DFT results

Compound; Symmetry; Functional; Stiffness matrix element C33 [GPa]; Stiffness matrix element C44 [GPa]; ν_VRH; Isotropic aggregate VP [km s⁻¹]; S-wave velocity of the polycrystalline material [km s⁻¹]; Debye characteristic temperature from elastic data [K]
YZrTi2P2; I4mm; r²SCAN; 232.0; 90.66; 0.241; 6.657; 3.887; 492.6
SrSc2TiO6; P-3m1; GGA-PBEsol; 250.6; 41.22; 0.376; 7.000; 3.116; 447.7
Co3GaAl2; P4/mmm; HSEsol; 383.3; 159.2; 0.229; 7.357; 4.361; 647.8
MgIn2HfO6; R3; GGA-PBEsol; 220.6; 65.90; 0.311; 5.875; 3.074; 446.4
MgPt6Al; P4/mmm; GGA-PBEsol; 322.5; 127.8; 0.314; 4.587; 2.387; 324.3
Sc2TiZnC; P4/mmm; HSE; 268.6; 98.44; 0.180; 7.596; 4.747; 608.8
TiNb5Al2C4; P3m1; GGA-PBEsol; 332.4; 156.1; 0.213; 7.784; 4.700; 655.9
Ba2CaRuS6; I4/m; GGA-PBEsol; 111.3; 13.76; 0.343; 4.692; 2.292; 269.4
CaRhGa; P4/nmm; HSE; 69.92; 30.44; 0.224; 4.394; 2.621; 311.1
Nb4Pt; R-3m; GGA-PBEsol; 334.9; 71.23; 0.349; 5.208; 2.507; 326.8
Ba2CoAuN; P4/mmm; SOGGA; 258.7; 20.84; 0.301; 3.743; 1.996; 236.5
Ti2MoNi; P4/mmm; GGA-PBEsol; 287.9; 41.70; 0.366; 5.784; 2.657; 367.7